Calculated properties

Q: What does r2SCAN give for a (1 3 2)-oriented surface of Ca13Rh2 in P-1, no. 2 (Ca13Rh2 termination above Ca13Rh2)?
A: The work function Φ is 2.9 eV.

Task: estimate the r2SCAN result for the (001) surface of MnFe3Al2 in Cmmm (ending in MnAl2 over 3 Fe).
Answer: work function Φ 4.6 eV

Task: estimate the r2SCAN result for the (110) surface of Y4Fe3B6 in C2/m (ending in half a plane of B over Y, Y, 2 B and Fe).
Answer: work function Φ 2.6 eV

Task: estimate the r2SCAN result for a (10-10)-oriented surface of hexagonal close-packed osmium (Os termination above Os).
Answer: work function Φ 5.1 eV
Measurements on it find a work function of 5.34 eV (single crystal, (10-10) face).

Q: What does r2SCAN give for a (10-10)-oriented surface of delta1-molybdenum mononitride (Mo termination above N)?
A: The work function Φ is 4.7 eV.
Experiment gives MoN (phase not stated) a work function of 5.33 eV (capacitor top electrode material).

Q: What does r2SCAN give for a (1 0 1)-oriented surface of Ir2ZnB2 in I4/mmm, no. 139 (B termination above Ir)?
A: The work function Φ is 5.3 eV.

Task: estimate the r2SCAN result for the (001) surface of Cu2HgGeSe2S2 in C2 (ending in Hg over Se).
Answer: work function Φ 5.2 eV

Task: estimate the r2SCAN result for a (0 1 0)-oriented surface of BaV8O16 in P-1, no. 2 (2 O termination above 2 V).
Answer: work function Φ 5.7 eV